Calculations on hexagonal La2I3Cl3 (space group P-6) with r2SCAN+rVV10 yield a K0 of 34 GPa.

With r²SCAN, we obtain for the cubic SmCu4Ag(111) surface (space group F-43m) a H2O adsorption energy (r2SCAN) of -0.89 eV, a NH3 adsorption energy (r2SCAN) of -0.92 eV and a r²SCAN relative adsorption energy ΔΔE_ads(H2O − NH3) of 0.032 eV.